3-atom Ni nanocluster on β-Si3N4(10-10) whose surface holds 4.5 NH2 and 4.5 NH per nm², lowest form found, unreacted with the surface / r²SCAN+rVV10 (remark: this method missed its lab check; may include a change of the surface itself; an atom lies within the surface; rests on an intact structure that is metastable against reacting with the surface; the flat form isn't level) / energy to detach one atom as an isolated adatom: 1.78 eV